Calculated properties

CsTlO2 (R-3m), -2.25% equibiaxial strain in (0001), other strain components zero by DFT (r2SCAN) → strain energy 12.77 meV atom⁻¹, average in-plane stress (σ_xx + σ_yy)/2 (tensile > 0) -5.244 GPa